Simulation summary

With DFT-r2SCAN, we obtain for Fe4Ni15As (space group C2/m) a net spin moment of 1.14 μ_B/atom.

With DFT-r2SCAN, we obtain for the (112) surface of ZrRhP (space group Pnma) a surface energy σ of 1.99 J/m^2.

Calculations on the (110) surface of L12 Mg3In (space group Pm-3m) with DFT-r2SCAN yield a WF of 3.76 eV.

Calculations on LiPbF3 (space group R3c) with DFT-HSE06 yield a calculated Eg^dir of 5.67 eV.

Calculations on TiV2C2 (001) (space group Immm) with DFT-r2SCAN yield a WF of 2.64 eV.

Calculations on manganese on the zinc site in SrZnAs2O7 (space group P21/c) with the study of a defect (r²SCAN, against HSE06's band edges) yield a ΔEf of the defect at midgap under optimal growth conditions for its formation of -0.23 eV.

Calculations on Ba8Ta7ReO16N8 (211) (space group P4mm) with DFT-r2SCAN yield a surface energy σ of 1.20 J/m^2.

With the study of adsorption in HSE06+D4 (starting from r²SCAN's structures), we obtain for ZnInGaO4 (31-1) (space group P2/m) (slab: large) a ΔE_ads(CO) at the HSE06-D4 level of -1.53 eV.

Calculations on Ba5Yb8Zn4O21 (space group I4/m) with DFT-HSE06 yield a calculated Eg^dir of 4.24 eV, a theoretical density of 8.44 g/cm3 and a decomposition energy (negative if stable) of 16 meV per atom.

With DFT-r2SCAN, we obtain for V6Si5 (170) (space group Ibam) a surface energy σ of 2.40 J/m^2.

Calculations on a neutral sulfur-site vacancy in CsGeTaS5 (space group P-1) (at the S-rich extreme) with DFT-r2SCAN yield an E_f of 1.13 eV.

With derived from HSE06, and from the study of doping limits (r²SCAN, against HSE06's band edges), we obtain for Sr2ZnMoO6 (space group I4/m) a Fermi energy range ΔEF between the two doping limits of 2.07 eV.

With DFT-PBEsol, we obtain for the (111) surface of ScC (space group Pnma) a WF of 3.00 eV.

Calculations on Cd2PCl2 (space group P21/c) with r²SCAN+rVV10 yield a net spin moment of 0.00 μ_B/atom.

With DFT-r2SCAN, we obtain for the (001) surface of Y3Co3Cu (space group Cmcm) a DFT-r2SCAN H2O adsorption energy of -0.86 eV, a DFT-r2SCAN NH3 adsorption energy of -0.91 eV and a ΔEad(H2O) − ΔEad(NH3) from DFT with r²SCAN of 0.049 eV.

With DFT (LDA), we obtain for the (0001) surface of Ti3AlC2 (space group P63/mmc) a surface energy σ of 2.13 J/m^2.

Calculations on La3AgSnSe7 (space group P63) with r²SCAN+rVV10 yield a formation energy of -1.64 eV per atom.

With RPA on RPBE's orbitals, for r²SCAN's lowest face, we obtain for Ni2VGa (space group Fm-3m) a surface energy in the random phase approximation of 2.10 J/m^2.

Calculations on Er2OsAl3 (space group P63/mmc) with DFT-r2SCAN yield a current spin polarisation (positive for majority spin) of 0.00 %, a lowest plasma frequency ωp along any direction of 2.48 eV, a highest Drude plasma frequency along any direction of 2.61 eV, a ρ × λ of 24.3 10⁻¹⁶ Ω m², a resistivity–mean free path product along the most favorable axis of 23.0 10⁻¹⁶ Ω m² and a ρλ figure of merit along the least favorable axis of 27.5 10⁻¹⁶ Ω m².

With DFT-r2SCAN, we obtain for copper in an interstitial position in Hf2Se (space group P63/mmc) a binding energy of a single interstitial Cu atom of -2.10 eV, a relaxation volume of one Cu interstitial of 18.0 Å^3 and a ΔM_tot of the cell on adding one Cu atom of 0.00 μ_B.

With DFT-r2SCAN, we obtain for Sc16H (space group P3m1) (spin polarization neglected) a theoretical density of 2.99 g/cm3, a cohesive energy per atom of 3.96 eV per atom and an electronic density of states at the Fermi level N(EF) of 1.802 per eV per atom.

Calculations on MgCd4Te5 (space group I-4) with DFT-r2SCAN yield a formation energy of -0.67 eV per atom.

With DFT-HSE06, we obtain for Ba3CaCr4(PO4)8 (space group C2) a formation energy of -2.48 eV per atom.

With DFT-r2SCAN, we obtain for GdCu4Hg (111) (space group F-43m) a surface energy σ of 1.40 J/m^2.